Calculated properties

According to isotropic Eliashberg theory in r2SCAN, Ga₃Zr₃Hf₂ (space group P6₃/mcm) has a T_c (iso. Eliashberg, r2SCAN) of 4.1 K. At the r2SCAN level, a (10-10) slab of Al₉Co₂Sr (space group P6/mmm) (nonmagnetic calculation) shows a surface energy of 1.4 J/m^2.